Compound  Symmetry  Case  Method  Remark  Total magnetic moment per cell [μB]  Largest single-site spin moment (m_max) [μB]
Ga3Al2N5  I-4m2  Pb substituting for Ga (site 2 of 2), 1 in 15  PBE  doubtful: the moment doesn't fit the electron count, so bands are partly filled on this k-mesh  0.781  0.107